- ScRhTe (F-43m): PET-OMat-S (machine-learned potential) cell volume per atom 20.9 Å^3/atom